DFT results

1. the reaction AlCl3* → AlCl2* + Cl* on Al/Ni-terminated NiAl(110) precovered with 2.4 acac per nm², 1.64 nm² cell, acac: acetylacetonate: harmonic transition-state theory on rev-vdW-DF2 (remark: this method missed its lab check on clean surfaces' barriers; the saddle has no imaginary mode on a rigid slab; may be too fast, as any rise to the separated fragments isn't counted) log10 of the forward rate constant in s⁻¹ (200 °C) 10.2, log10 of the forward rate constant in s⁻¹ (300 °C) 10.5, log10 of the forward rate constant in s⁻¹ (400 °C) 10.7, log10 of the reaction probability per collision from the gas (300 °C, if the layer doesn't block it) 0.0